Simulation summary

Compound & Symmetry & Theory & Remark & Magnetization M [Bohr magnetons per atom] \\
\hline
Ge2 N2 O1 & Pmma & DFT-r2SCAN & - & 0.00 \\
F2 K2 O5 Sr1 Tc2 & P4/nmm & DFT-r2SCAN & - & 0.00 \\
B2 Fe1 O6 Ti1 & P$\bar{1}$ & r2SCAN+U & the magnetic order is undecided & 0.40 \\
Al3 Co2 Cu1 & P$\bar{3}$m1 & DFT-r2SCAN & the magnetic order is undecided & 0.00 \\
Hf1 Mo2 O6 & Pbcn & DFT-r2SCAN & - & 0.00 \\
Fe1 Ga2 Mn1 O12 Rh4 & P1 & r2SCAN+U & the magnetic order is undecided & 0.05 \\
Co1 Fe6 Pt2 & I4/mmm & DFT-r2SCAN & the magnetic order is undecided & 2.26 \\
Y3TcO7 & C2221 & DFT-r2SCAN & - & 0.00 \\
Ba2NiRuTe6 & P21/m & DFT-r2SCAN & - & 0.00 \\
Ni1 O5 Rh1 Sc1 & I4/mmm & r2SCAN+U & - & 0.12 \\
Ir2WO6 & P2/c & B3LYP & - & 0.00 \\
Ge1 Hg1 Sb2 & I$\bar{4}$2d & r2SCAN+rVV10 & - & 0.00 \\
Au1 Ga1 O4 Zr1 & P31m & DFT-r2SCAN & - & 0.00 \\
Mn1 S4 Sc2 & Fd$\bar{3}$m & DFT-r2SCAN & - & 0.00 \\
Ag1 Rh1 Te2 & R3m & DFT-r2SCAN & - & 0.00 \\
Cu4 Ge1 O4 & P4/mmm & DFT-r2SCAN & - & 0.00 \\
Au1 Cr1 S2 & P6$_3$/mmc & DFT-HSE06 & - & 0.00 \\
Au2 B2 O8 Sn2 & P2$_1$ & r2SCAN+rVV10 & - & 0.00 \\
ordered Na$_2$CdSn$_{0.5}$Si$_{0.5}$S$_4$ & P1 & r2SCAN+rVV10 & - & 0.00 \\
SiB20P20 & I-4m2 & DFT-r2SCAN & - & 0.00 \\
Ga1 Lu3 O6 & Ia$\bar{3}$ & r2SCAN+U & - & 0.00 \\
CoNiGe & Pnma & DFT-r2SCAN & - & 0.00 \\
Ba2 Cu1 Se3 & Immm & DFT-r2SCAN & - & 0.00 \\
Bi3 Co1 & P$\bar{3}$ & r2SCAN+rVV10 & the magnetic order is undecided & 0.43 \\
Bi1 N1 Sr3 & P6$_3$/mmc & DFT-r2SCAN & - & 0.00 \\
Li2CuFeRh4O9 & Cm & r2SCAN+U & - & 0.00 \\
As4 Ba3 Ni3 & Imm2 & DFT-r2SCAN & - & 0.00 \\
Cr3Si-type Nb$_3$Os & - & DFT-r2SCAN & - & 0.00 \\
Ca5LaCo6N6 & P-4m2 & DFT-r2SCAN & - & 0.00 \\
Ba4 Cu1 N3 & P2/m & DFT-r2SCAN & - & 0.01 \\
Ga2 N4 Si1 Zn1 & I$\bar{4}$2m & DFT-r2SCAN & - & 0.00 \\
Be2 Cd1 O3 & Pbcn & DFT-r2SCAN & - & 0.00 \\